{"compound": "Cu2O", "space_group": "Pn-3m", "system": "Zn on Cu's site next to a vacancy of O, charge -1, atom: Cu with 1 O at 1.94 Å, 2 Cu at 2.34 to 2.38 Å and 1 Zn at 2.58 Å, 1.5 Å from the defect", "method": "HSE06 ΔSCF on r2SCAN geometries", "remark": "such values missed their lab check, which had only other elements; less sure, as charge may have moved towards the hole", "Cu 2p BE shift vs. pristine crystal [eV]": -0.80}
{"compound": "Si3N4 (amorphous, with F and NH, rearranged)", "system": "one impact of a neutral 50 eV Ar atom, impact at θ_i = 30°, aimed 0.63 Å off N lying 1.0 Å below the top and 1.27 Å off H lying 0.8 Å below the top, slab held at 0 K", "method": "r2SCAN molecular dynamics", "remark": "one trajectory, not a mean; a learned potential made the glass", "closest approach d_min of the incident particle to any F atom [Å]": 1.69, "closest approach d_min of the incident particle to any H atom [Å]": 1.81, "closest approach d_min of the incident particle to any N atom [Å]": 1.56, "closest approach d_min of the incident particle to any Si atom [Å]": 1.60, "max. recoil KE of any Si slab atom [eV]": 5.89, "max. recoil KE of any N slab atom [eV]": 18.34}